DFT results

1. KVSe2 (P63/mmc): SG4 min. optical phonon freq. at Γ (imag. as negative) 44.61 cm⁻¹
2. orthorhombic Co-Ni-Cu compound CoNiCu3 (No. 44): DFT-r2SCAN magnetic moment 0.44 μB/atom